Computed values

IrSi [Pnma, no. 62], diffusion of interstitial F, F sitting on an Si site, Si displaced, lowest-diffusivity direction, parallel to [001]; PBEsol + harmonic transition-state theory on rescaled r2SCAN geometries and vibrations (remark: not checked against measurements; the barrier along one axis is at rougher settings; one hop wasn't confirmed by a DFT saddle, so a barrier may be higher; most of the impurity would be trapped at vacancies, so a measured diffusivity would be lower); base-10 logarithm of the diffusivity D (m²/s) at 100 °C: -22.7; base-10 logarithm of the diffusivity D (m²/s) at 400 °C: -15.2; base-10 logarithm of the diffusivity D (m²/s) at 800 °C: -11.8; effective activation energy of diffusivity, −k_B d(ln D)/d(1/T), at 400 °C: 1.24 eV; log₁₀ of the diffusivity prefactor in m²/s at 400 °C: -5.9